Computed values

We ran PBEsol on r2SCAN+rVV10 geometries on an unsupported 8-cation-layer (011) slab cleaved from ferroelectric o-HfO2 (Pca21) (top and bottom surfaces each with 3 NH replacing oxygen per 37 Å² cell, polar direction c) (remark: not checked against measurements; includes the effect of the field from its faces' net charge; the bare film is only metastable; it may have no barrier to the lower form; only metastable) and found that its substitution energy relative to the clean slab, per O replaced by NH, with NH3 as reactant and H2O as by-product (negative if exothermic) is 0.865 eV.
We ran optB88-vdW//rev-vdW-DF2 on the reaction Ru(dmpd)2* + O* → Ru(dmpd)* + CH3C(CH2)CHC(CH3)CH2O* on Ru(10-11) (dmpd: 2,4-dimethylpentadienyl) (remark: the same calculation in rev-vdW-DF2 missed its lab check; the path may rise further; a lower path, on which other bonds change too, may exist; only an estimate, as no saddle converged) and found that its activation energy relative to the separately adsorbed reactants is 0.69 eV.
When an Al vacancy near the interface of SiO2 on polar Al0.25Ga0.75N surfaces (Al0.25Ga0.75N (000-1) N-face against SiO2, interface 2, 1.4 Å into Al0.25Ga0.75N, site bonded to 4 N) is calculated with HSE06 (remark: one site in one model; shallow levels aren't counted; the defect moves or rebonds away from this site; includes a wider rearrangement of the stack), the thermodynamically stable charge state for E_F at the Al0.25Ga0.75N valence band maximum is 3 e and the stable charge state for the Fermi level at the Al0.25Ga0.75N conduction band minimum is -3 e.
We ran RPBE ΔSCF on r2SCAN+rVV10 geometries on a C atom (bonded to 3 H and C) of intact adsorbed Pt(MeCp)Me3 on bare Mo(110) (coverage 0.89 per nm²) (remark: not checked against measurements; partly dissociated, with a bond stretched by over 18%) and found that its core-level C 1s binding-energy shift (relative to C bonded to 3 H and C in gaseous Pt(MeCp)Me3, after adding the adsorbate-free surface's work function) is -1.29 eV.